Computed values

crystal, space group, system, functional, remark, surface energy [J/m²], expt.
InAs2Se6, C2/c, (11-2) surface, r2SCAN+rVV10, -, 0.19, -
ZnAl2SiN4, Pmc21, (100) surface, r²SCAN, -, 2.36, -
C3Sc2, No. 220, (310) face, r²SCAN, -, 1.10, -
SiW, No. 187, (10-10) face, r²SCAN, -, 2.64, -
Au4Pt, No. 87, (121) face, r²SCAN, -, 1.01, -
tetragonal YC2, I4/mmm, (110) surface, r2SCAN+rVV10, -, 0.96, -
CaHgSi, F-43m, (110) surface, r²SCAN, -, 0.52, -
CoInZr, No. 189, (20-21) face, r²SCAN, -, 1.69, -
CaScAsF2, P3m1, (01-12) surface, r²SCAN, -, 0.64, -
BBeHf2, No. 38, (001) face, GGA-PBEsol, -, 1.86, -
CrFeO3, No. 33, (012) face, r2SCAN+U, may be polar, 1.52, -
Li2CuSb, F-43m, (110) surface, r²SCAN, -, 0.57, -
Ca5Fe2N4, No. 130, (110) face, r²SCAN, -, 0.97, -
Fe2SSe3, No. 31, "(120) face, no spin", r2SCAN+rVV10, -, 1.06, -
Cs5KO7Ti2, No. 4, (101) face, r²SCAN, -, 0.22, -
TlBi3Te2I6, R-3m, (10-14) surface, r2SCAN+rVV10, -, 0.23, -
AuInTe4Zn2, No. 121, (101) face, r²SCAN, -, 0.29, -
Co7RhSc8, No. 221, "(321) face, no spin", DFT-LDA, -, 2.16, -
Ni4Pt, No. 87, (110) face, r²SCAN, -, 2.47, -
alpha-quartz SiO2, P3121, (10-11) surface, r²SCAN, -, 1.26, "surface energy 0.5 J/m² (quartz, (10-11) face, 77 K)"
Ca5RhSm2, No. 166, (01-18) face, r²SCAN, -, 0.61, -
C2Hf3N, No. 71, (130) face, r²SCAN, -, 1.77, -
Sc2B2C, R-3m, (11-26) surface, r²SCAN, -, 1.93, -
AuGa2Ir8Si7Ta9, No. 119, (001) face, r²SCAN, -, 2.19, -